Computed values

## Al3MnPd2Ti3 (P-62m)
r2SCAN meta-GGA results
mean spins by Hirshfeld partitioning (Mn): 0.33 μB